Calculated properties

With transition-state theory on r2SCAN+rVV10 (no better than guessing on published processes), we obtain for the initial uptake of HfI4 after the inhibitor bis(dimethylamino)dimethylsilane (100 Pa; a layer with a one-molecule gap in each cell wherever it stays) on pair of bare Cu(111) and, as its reference, amorphous SiO₂ with 4.1 OH/nm² (at 10 Pa precursor) (remark: this method missed its lab check on sticking probabilities; first steps on ideal surfaces, not a film's selectivity; one patch of a glass that a learned potential made; the reference surface relaxed to a lower form; the slab has a lower form; this approach missed its lab check on selectivity; uptake on Cu(111) may be too high; uptake on SiO2 may be too high) a lg of the substrate-to-substrate uptake rate ratio, Cu(111) divided by SiO₂, T = 150 °C of 2.1, a lg of the substrate-to-substrate uptake rate ratio, Cu(111) divided by SiO₂, T = 250 °C of 2.8 and a lg of the substrate-to-substrate uptake rate ratio, Cu(111) divided by SiO₂, T = 350 °C of 3.1.